We ran DFT-HSE06 on Ta1 W5 (P4/mmm, No. 123) (+2% biaxial strain in the (001) plane) and found that its calculated band-gap energy is 0.00 eV. We ran MS-B86bl on HfTi3MoTe10 (P3m1) and found that its calculated band-gap energy is 0.00 eV. We ran DD-r2SCANH on Ca1 La2 O6 Pb1 (R-3, No. 148) and found that its calculated band-gap energy is 4.94 eV. When C4H4N8O2 (P21/c) (+2.4% uniaxial strain along [001]) is calculated with HISS, the calculated band-gap energy is 4.08 eV. We ran DFT-HSE06 on Hf1 O4 Si1 (I41/amd, No. 141) and found that its calculated band-gap energy is 7.24 eV. Measurements on Hf1 O4 Si1 (amorphous) find a band gap of 6.0 eV. We ran TM on A15 V3Pt (Pm-3n) (at 6 GPa) and found that its calculated band-gap energy is 0.00 eV. As measured, V3Pt (A15, Pm-3n) at ambient pressure has a band gap of 0 eV (a metal, no gap). When Br2 Pd1 S6 (P-1, No. 2) (+1% uniaxial strain along [001], other dimensions held) is calculated with DFT-HSE06, the calculated band-gap energy is 1.97 eV. We ran DFT-HSE06 on Bi1 Cs1 Na2 (Pmmn, No. 59) (on the lattice of RbNa2Bi) and found that its calculated band-gap energy is 0.57 eV. We ran DFT (LDA) on RbHg2InTe4 (I222) and found that its calculated band-gap energy is 1.00 eV. When CsNbCl6 (R-3m) is calculated with DFT-HSE06, the calculated band-gap energy is 3.33 eV. When Ga4 Sb2 Se1 Sn1 (I-42m, No. 121) is calculated with DFT-r2SCAN, the calculated band-gap energy is 0.25 eV. We ran DFT-r2SCAN on Ag1 Ir2 Ru4 (Imm2, No. 44) (at 6 GPa) and found that its calculated band-gap energy is 0.00 eV.